formula & space group & theory & remark & result & expt. \\
\hline
In$_2$Ga$_5$AlP$_8$ & #156 & DFT-LDA & - & m$_h$* (harmonic average over directions) 0.298 m0 & - \\
Cd$_3$Zn$_3$SeTe$_5$ & #156 & DFT (PBEsol) & doubtful: the gap is so narrow that the bands may be inverted & m$_h$* (harmonic average over directions) 0.163 m0 & - \\
InGa$_3$Al$_2$P$_6$ & #156 & DFT (PBEsol) & - & m$_h$* (harmonic average over directions) 0.343 m0; G$_H$ 44.53 GPa; VRH-averaged elastic modulus E 113.0 GPa; elastic constant C$_{11}$ 145.7 GPa; elastic constant C$_{12}$ 54.18 GPa & - \\
Ge$_2$LaNbO$_6$ & #146 & r2SCAN meta-GGA & doubtful & m$_h$* (harmonic average over directions) 2.089 m0 & - \\
Pb$_2$HfTiO$_6$ & #8 & r2SCAN meta-GGA & - & m$_h$* (harmonic average over directions) 1.221 m0; G$_H$ 52.99 GPa; VRH-averaged elastic modulus E 138.6 GPa; highest Γ-point phonon frequency of the simulation cell 797.2 1/cm; enthalpy of mixing ΔH$_{mix}$ from the Ima2 end members PbHfO$_3$ and PbTiO$_3$ 3.139 meV/atom; Poisson's ratio (Hill) 0.308 & - \\
CsSbS$_2$ & #160 & DFT-LDA & - & m$_h$* (harmonic average over directions) 1.259 m0 & - \\
SrSb2O4 & C2/m & r²SCAN+D3(BJ) & - & m$_h$* (harmonic average over directions) 1.733 m0 & - \\
TlRbHgTe & #216 & WC & - & m$_h$* (harmonic average over directions) 0.835 m0; G$_H$ 1.34 GPa; VRH-averaged elastic modulus E 3.94 GPa; elastic constant C$_{11}$ 28.80 GPa; elastic constant C$_{12}$ 18.92 GPa & - \\
Pb$_3$Zn$_2$STe$_4$ & #8 & r2SCAN meta-GGA & - & m$_h$* (harmonic average over directions) 0.677 m0 & - \\
CdTe (cadmium(II) telluride) & - & SCAN & - & m$_h$* (harmonic average over directions) 0.181 m0 & hole mass = 0.72 m_e \\
Ca$_2$LaTaO$_6$ & #12 & HLE16 & - & m$_h$* (harmonic average over directions) 2.871 m0 & - \\
In4AlGaN6 & Pm & SOGGA11 & - & m$_h$* (harmonic average over directions) 0.181 m0; G$_H$ 58.63 GPa; VRH-averaged elastic modulus E 155.4 GPa; Poisson's ratio (Hill) 0.326; empirically estimated Vickers hardness 8.853 GPa; isotropic aggregate V$_P$ 5.977 km/s & - \\
LiTaRuGe & #216 & DFT (PBEsol) & - & m$_h$* (harmonic average over directions) 0.594 m0; G$_H$ 86.75 GPa; VRH-averaged elastic modulus E 226.0 GPa; elastic constant C$_{11}$ 257.1 GPa; elastic constant C$_{12}$ 157.6 GPa & - \\
Cd4ZnTe5 & R3m & TASK & - & m$_h$* (harmonic average over directions) 0.285 m0 & - \\
Cd3MgSeTe3 & Pmm2 & DFT (PBEsol) & - & m$_h$* (harmonic average over directions) 0.211 m0; G$_H$ 13.62 GPa; VRH-averaged elastic modulus E 36.89 GPa; Poisson's ratio (Hill) 0.354; isotropic aggregate V$_P$ 3.377 km/s & - \\
MgAg$_2$SnSe$_3$Te & #8 & r2SCAN meta-GGA & - & m$_h$* (harmonic average over directions) 0.219 m0 & - \\